PBEsol run on PdNi2In (#123), (001) biaxial strain, ε = +2% finished: density of states within about 0.2 eV of the Fermi level = 1.071 states/eV per atom, mean Fermi velocity = 2.401 10⁵ m/s, spin polarisation near the Fermi level = -32.62 %, largest spin moment on one atom = 0.215 μB, energy relative to the unstrained cell = 4.872 meV/atom, mean in-plane stress, positive in tension = 2.505 GPa
HSE06 run on Sc2SiSe (#166), constrained to the Sc2SiS lattice finished: density of states within about 0.2 eV of the Fermi level = 0.154 states/eV per atom, mean Fermi velocity = 6.989 10⁵ m/s
r2SCAN+D3(BJ) run on VPt2Se6 (P-3m1) finished: density of states within about 0.2 eV of the Fermi level = 0.350 states/eV per atom, spin polarisation near the Fermi level = 65.97 %, largest spin moment on one atom = 1.662 μB
LDA run on Ti5WZn2 (#139) finished: density of states within about 0.2 eV of the Fermi level = 1.325 states/eV per atom
PBEsol run on Zr2Al3 (#63) finished: density of states within about 0.2 eV of the Fermi level = 0.386 states/eV per atom
HSEsol run on La3Mg4Lu (#123) finished: density of states within about 0.2 eV of the Fermi level = 0.875 states/eV per atom
PBEsol run on Mn3Ag2 (#139) (remark: doubtful) finished: density of states within about 0.2 eV of the Fermi level = 0.885 states/eV per atom, spin polarisation near the Fermi level = -9.79 %, shear modulus (Hill average) = 60.60 GPa, Young's modulus (Hill average) = 156.9 GPa, elastic constant C11 = 260.7 GPa, elastic constant C12 = 42.02 GPa
PBEsol run on Nb3Cr2Mo3 (Immm) finished: density of states within about 0.2 eV of the Fermi level = 0.576 states/eV per atom, shear modulus (Hill average) = 98.93 GPa, Young's modulus (Hill average) = 260.3 GPa, Poisson's ratio (Hill average) = 0.316, longitudinal speed of sound in a polycrystal = 6.315 km/s, transverse speed of sound in a polycrystal = 3.279 km/s
HSE12 run on Nb3Au (P4/nmm) finished: density of states within about 0.2 eV of the Fermi level = 0.627 states/eV per atom
r2SCAN run on ScPt5Sb (#123), at 1.5 GPa finished: density of states within about 0.2 eV of the Fermi level = 0.151 states/eV per atom
r2SCAN+SOC run on IrCu4Ag (#156) (remark: doubtful: the average over energy may be far from the value at the Fermi level itself, and can even change the other way) finished: density of states within about 0.2 eV of the Fermi level = 0.459 states/eV per atom
r2SCAN run on PdS (P63/mmc) finished: density of states within about 0.2 eV of the Fermi level = 0.496 states/eV per atom
HSE12s run on BaSn (#166) (remark: doubtful) finished: density of states within about 0.2 eV of the Fermi level = 0.565 states/eV per atom, mean Fermi velocity = 7.073 10⁵ m/s
PBEsol run on Sc4Sb2PTe (#123) finished: density of states within about 0.2 eV of the Fermi level = 0.275 states/eV per atom, shear modulus (Hill average) = 44.92 GPa, Young's modulus (Hill average) = 113.2 GPa, elastic constant C11 = 184.4 GPa, elastic constant C12 = 25.56 GPa, elastic constant C13 = 26.27 GPa
optB88-vdW run on PdO2F5 (#1), at 1 GPa finished: density of states within about 0.2 eV of the Fermi level = 0.682 states/eV per atom
PBEsol run on Hg2PoTe (#123), under uniaxial strain of +1% in the [110] direction finished: density of states within about 0.2 eV of the Fermi level = 0.580 states/eV per atom, mean Fermi velocity = 8.289 10⁵ m/s, energy relative to the unstrained cell = 0.893 meV/atom, uniaxial stress, positive in tension = 0.920 GPa
vdW-DF3-opt2 run on Ru2N (I41/amd) finished: density of states within about 0.2 eV of the Fermi level = 1.250 states/eV per atom
LDA run on IrRh7 (#225) finished: density of states within about 0.2 eV of the Fermi level = 1.292 states/eV per atom
HSE06 run on NbCu2Al (#123) finished: density of states within about 0.2 eV of the Fermi level = 0.441 states/eV per atom, mean Fermi velocity = 6.362 10⁵ m/s, shear modulus (Hill average) = 69.35 GPa, Young's modulus (Hill average) = 179.8 GPa, elastic constant C11 = 209.1 GPa, elastic constant C12 = 119.6 GPa
HSE06 run on LaPtPb2Si (#107) finished: density of states within about 0.2 eV of the Fermi level = 0.250 states/eV per atom
AM05 run on AuIn2SnBi (#156) finished: density of states within about 0.2 eV of the Fermi level = 0.502 states/eV per atom
HSE06 run on Ba2Ag4Sn3Bi (#115) finished: density of states within about 0.2 eV of the Fermi level = 0.326 states/eV per atom
r2SCAN run on CoIrGe2 (#4), under uniaxial strain of +0.8% in the [001] direction finished: density of states within about 0.2 eV of the Fermi level = 0.337 states/eV per atom, energy relative to the unstrained cell = 0.205 meV/atom, uniaxial stress, positive in tension = 0.605 GPa
vdW-DF2 run on MgZnSiAl2 (I4mm), +1% uniaxial strain along [110] finished: density of states within about 0.2 eV of the Fermi level = 0.310 states/eV per atom